Calculated properties

DFT-PBEsol predicts that a PtNiGe2(100) slab (Pmn2_1) (3.6 Å slab) has a surface energy of 1.17 J/m². WC gives the (10-10) surface of TiCuSb (P63/mmc) (7.8 Å film) (remark: doubtful: it includes the strain energy of another functional's geometry) a surface energy of 0.98 J/m². DFT (LDA) gives a Mg2CdO3(10-10) slab (P-3m1) (10.6 Å slab) a surface energy of 2.64 J/m². SevenNet-l3i5 (machine-learned potential) gives a TaSiC2(11-20) slab (P6_3mc) (6.4 Å slab) a surface energy of 1.79 J/m². DFT-r2SCAN predicts that a Sr4PdPb(100) slab (Pmn2_1) (10.7 Å slab) (remark: doubtful: it includes the strain energy of another functional's geometry) has a surface energy of 0.47 J/m². LDA (VWN) gives a B1 barium monoselenide(001) slab (6.6 Å slab) (remark: doubtful: it includes the strain energy of another functional's geometry) a surface energy of 0.38 J/m². PET-OMAD-S (machine-learned potential) gives the (10-11) surface of rhombohedral Sb (R-3m) (7.2 Å film) a surface energy of 0.30 J/m². DFT-PBE gives a NaCrSe2(11-20) slab (R-3m) (7.6 Å slab) a surface energy of 0.61 J/m².